According to HSE06@PBE, LiNa5S6 in Amm2 has a theoretical band-gap energy of 1.7 eV.